DFT results

Calculations on a Zn atom (neighbours O at 1.90, 1.97, 2.00 and 2.06 Å; nearest metal Zn at 3.18 Å; 2.22 Å from the defect) at interstitial H (charge +1; as a hydroxyl; nearest metals Zn at 2.2 Å, Zn at 2.6 Å, In at 2.6 Å, In at 2.7 Å and In at 2.8 Å) in a-InGaZnO (In:Ga:Zn = 4:2:3) with r²SCAN (remark: not checked against measurements; a learned potential made the glass; without the cell's charged background, about 0.2 eV higher per unit of positive charge; with the core hole its sign may differ) yield an initial-state Zn 1s binding-energy shift (relative to its element's mean in the defect-free film) of -0.02 eV and an initial-state Zn 1s binding-energy shift (relative to the same atom without the defect) of 0.40 eV.
Calculations on a surface O atom (bonded to H and Ge, and to Si of the adsorbate; donating an H bond to Cl; level with the adsorbate-free surface's top heavy atom) beside reacted SiMe3Cl (split into C3H9Si (on O) and Cl (with no bond to the surface)) on dimerized Ge(100) (2×1) fully covered by OH/H pairs, one per dimer, with the OH groups in line along one side of the row (surface coverage 0.78 nm⁻²) with r2SCAN ΔSCF on r2SCAN+rVV10 geometries (remark: its lab check passed, but had no case like this; other products may be lower) yield a core-level O 1s binding energy (from the vacuum level of the adsorbate-free surface, calibrated to one measured line) of 537.13 eV.
With r2SCAN+rVV10//rev-vdW-DF2, we obtain for SiHI<sub>3</sub>(ads) → SiI<sub>3</sub>(ads) + H(ads) on Si-terminated tetragonal MoSi<sub>2</sub>(112) (remark: not checked against measurements; a pose with a barely broken bond is lower) a reaction energy (each species adsorbed separately) of -1.46 eV.
Calculations on an In atom (bonded to 6 O at 2.14 to 2.43 Å) in amorphous In-Zn-O with In:Zn = 5:1 (undefected host, quenched structure no. 1) with r2SCAN with semicore states (remark: such values missed their lab check, which had only other elements; a learned potential made the glass) yield a quadrupole coupling C_Q of ¹¹⁵In of -220 MHz.
Calculations on a Si atom (in C6H15NSi; bonded to H and N, and to 2 Ru and Al of the surface) of reacted SiH3(NiPr2) (split into C6H15NSi (on Al and Ru) and 2 × H (on Ru)) on bare RuAl(110) (coverage 1.00 per nm²) with r2SCAN+rVV10 (remark: other products may be lower) yield a bond length Si-H of 1.50 Å, a bond length Si-N of 1.84 Å, a bond length Si-Ru (to the surface) of 2.36 Å, a bond length Si-Al (to the surface) of 2.62 Å and a height above the adsorbate-free surface's top heavy atom of 1.9 Å.
Calculations on H interstitial in amorphous In-Ga-O (In:Ga = 1:5) with HISS (remark: a learned potential made the glass; not checked against measurements; some of its traps are shallow in r2SCAN, and may ionise in a larger cell) yield a standard deviation over sites of the energy as a hydroxyl beside two trapped electrons less that as a hydride (charge -1) of 0.36 eV.
Calculations on an O atom (bonded to 1 In and 3 Zn; 3.35 Å from the defect) at interstitial H (charge +1; as a hydroxyl; nearest metals Zn at 2.3 Å, In at 2.3 Å, Zn at 2.4 Å, Ga at 2.7 Å and Zn at 3.0 Å) in amorphous In-Ga-Zn oxide (In:Ga:Zn = 2:1:3) with r²SCAN (remark: such values missed their lab check; a learned potential made the glass) yield a quadrupole coupling C_Q of ¹⁷O of -1.57 MHz and a field-gradient asymmetry η of 0.31.
With r²SCAN, we obtain for an O atom (bonded to 1 In, 1 Ga and 1 Zn; to 2 In, 1 Ga and 1 Zn without the defect; 2.34 Å from the defect) at an O vacancy holding one H (charge +1; as H on metal; the missing O was bonded to 1 In, 1 Ga and 2 Zn; nearest metals Ga at 1.9 Å, In at 2.3 Å, Zn at 2.6 Å, Zn at 3.1 Å and In at 3.6 Å) in amorphous InGaZnO4 (remark: such values missed their lab check; a learned potential made the glass; includes a lasting rearrangement of the glass) a quadrupole coupling C_Q of ¹⁷O of 5.63 MHz and a field-gradient asymmetry η of 0.45.
With HSE06 on r2SCAN geometries, we obtain for an O atom (bonded to 2 Ga and 1 Zn; 3.50 Å from the defect) at an O vacancy (charge 0; the missing O was bonded to 2 Ga and 1 Zn; nearest metals Ga at 1.6 Å, Ga at 1.8 Å, Zn at 2.5 Å, Ga at 3.0 Å and Ga at 3.3 Å) in amorphous Ga-Zn-O with Ga:Zn = 5:1 (remark: such values missed their lab check; a learned potential made the glass) a quadrupole coupling C_Q of ¹⁷O of 5.46 MHz.
With HSE, we obtain for monoclinic (P21/c) ZrO2 with Ca on 3.12% of the cation sites and Ta on 6.25% of the cation sites (stress-free, one quasi-random Zr29Ta2CaO64 cell) (remark: not checked against measurements) a theoretical band gap (counting any defect levels) of 5.14 eV.
Calculations on an extra Ru atom in amorphous Al3O3N (charge +4, Fermi level at mid-gap, mean over cells' lowest sites) with HSE06 on r2SCAN geometries (remark: not checked against measurements; a learned potential made the glass) yield a solution energy (against a free Ru atom) of 0.37 eV.
Calculations on gaseous Zr(OH)2 (name: dihydroxozirconium) with B2GP-PLYP-D3(BJ)//ωB97X-D3(BJ) (remark: the singlet is spin-contaminated, so the true gap may differ much; a ground state's spin is unsure) yield an electronic energy of the singlet relative to the triplet of 0.05 eV.